Computed values

Q: What does G0W0 from r²SCAN give for tetragonal Hg3BeSe4 (I-42m, no. 121)?
A: The electrons' onset of fast impact ionisation by G0W0 is 6.5 eV, the holes' onset of fast impact ionisation by G0W0 is 3.8 eV, the lifetime of electrons 15 eV above the conduction bottom by G0W0 is 0.67 fs and the theoretical band gap by G0W0, as the ionisation rates use it is 0.75 eV.